First-principles data

r²SCAN on r²SCAN+rVV10 geometries run on Pca2_1 HfO₂ (010) slab in vacuum (6 cation layers), c-axis polarization, 1 H₂O added to each side of the slab, in-plane cell area 26 Å² (remark: not checked against measurements; sensitive to the arrangement of H) finished: magnitude of the difference between its faces' vacuum levels = 0.01 eV